Within r2SCAN+rVV10, Cs4Ca4La10Te15 in P-3m1, no. 164 is found to have a formation energy of -1.67 eV/atom.